| crystal | symmetry | method | remark | result |
|---|---|---|---|---|
| SrMg3TiN4 | Cm | a learned potential, on a structure that the potential relaxed and DFT didn't | - | equilibrium volume V_0 from ML force field relaxation only (no DFT relaxation) 13.32 Å³/atom; MLIP formation energy (MLIP-relaxed structure, no DFT relaxation) -1.141 eV atom⁻¹; ML-potential decomposition energy (negative if stable, structure relaxed by the potential and not by DFT) 37 meV/atom |
| TlHgF2 | I4/mmm, #139 | r²SCAN+rVV10 | - | B_0 31 GPa |
| AgNiF3 | Pmn2_1, #31 | r²SCAN+U | - | net magnetization 0.00 μB per atom |
| Ba2Fe3NiAs4 | Ibam | r²SCAN | - | maximum magnetic moment on an individual atom 2.85 μ_B; magnetisation μ_0M 0.00 T; magnitude of the spin polarization at the Fermi level 0.0 %; energetic preference for ferromagnetism over the lowest-lying alternative ordering -222 meV per magnetic atom |
| MgWN2 | P63/mmc | r²SCANh | - | volume 9.6 Å³/atom |
| Ti6Cu2Te | Fmmm, #69 | r²SCAN+rVV10 | - | E_form -0.18 eV atom⁻¹ |
| Na3AuSe2 | R-3c, #167 | HSE | - | computed minimum direct band gap 3.55 eV |
| NiVReO7 | R3 | r²SCAN+U | the magnetic order is undecided | maximum magnetic moment on an individual atom 1.67 μ_B; magnetisation μ_0M 0.13 T; energetic preference for ferromagnetism over the lowest-lying alternative ordering 0.0 meV per magnetic atom |